| compound | functional | remark | rate constant kex(25 °C) per path for exchange with a surface atom [s⁻¹] | rate constant kex(100 °C) per path for exchange with a surface atom [s⁻¹] | rate constant kex(250 °C) per path for exchange with a surface atom [s⁻¹] | rate constant kex(400 °C) per path for exchange with a surface atom [s⁻¹] |
|---|---|---|---|---|---|---|
| W adatom on a pseudomorphic monolayer of Pd on W(110) | transition-state theory on r2SCAN+rVV10 | not checked against measurements; the added element's arrangement is assumed; the prefactor is assumed, and may be tenfold off | 3.2e+07 | 3.6e+08 | 5.7e+09 | 2.6e+10 |